Computed values

gas-phase ion-pair dissociation e⁻ + CH$_3$F → CH$_2$F⁺ + H⁻ + e⁻ by B2GP-PLYP-D3(BJ)//ωB97X-D3(BJ) (remark: not checked against measurements) -> thermodynamic threshold (T = 0 K) 12.71 eV
gas-phase dissociative electron attachment e⁻ + InH(NEt2) → In(NEt2) + H⁻ by CCSD(T)//ωB97X-D3(BJ) (remark: not checked against measurements) -> thermodynamic threshold (T = 0 K) 0.27 eV